{"compound": "monoclinic HfO2", "space_group": "P21/c", "system": "Y on Hf's site next to Zr on Hf's site, charge 0, spin 1/2, about C1 symmetry, nucleus: Hf with 7 O at 2.05 to 2.18 Å, 2.16 Å from the atom with the most spin", "method": "PBEsol on HSE06 geometries", "Voronoi atomic spin population ρ [electrons]": -0.010}